Calculated properties

crystal & case & theory & remark & result \\
\hline
freestanding HfO2 membrane with (001) faces and 6 cation layers, derived from the polar oIII polymorph (Pca2_1) & polar axis ∥ c, bare, relaxed in-plane cell, as-cut areas, +/− faces defined by as-cut P & LDA on r2SCAN+rVV10 geometries & not checked against measurements; the film left that phase as it relaxed, and what it became depends on the search & excess energy per surface area (mean of both faces, relative to the crystal) 1.590 J/m²; energy relative to the bulk monoclinic (P21/c) phase 482.0 meV per cation; vacuum level at the polarization's positive face minus that at its negative face 0.00 eV \\
freestanding ZrO2 membrane with (011) faces and 8 cation layers, derived from the polar oIII polymorph (Pca2_1) & ε_biaxial = +3%, bare slab, polar axis ∥ [001], +/− faces defined by as-cut P & HSE06 on r2SCAN+rVV10 geometries & not checked against measurements; the film left that phase as it relaxed, and what it became depends on the search & excess energy per surface area (mean of both faces, relative to the equally strained crystal) 1.174 J/m²; energy relative to the bulk monoclinic (P21/c) phase without strain 493.0 meV per cation; vacuum level at the polarization's positive face minus that at its negative face 0.00 eV \\
unsupported 4-cation-layer Hf0.5Zr0.5O2 (010) slab cleaved from the monoclinic P21/c phase & Hf planes alternating with Zr planes, no capping or adsorbates & r2SCAN on r2SCAN+rVV10 geometries & not checked against measurements; the film left that phase as it relaxed, and what it became depends on the search & excess energy per surface area (mean of both faces, relative to the crystal) 1.255 J/m²; energy relative to the bulk monoclinic (P21/c) phase 520.1 meV per cation; magnitude of the difference between its faces' vacuum levels 0.00 eV \\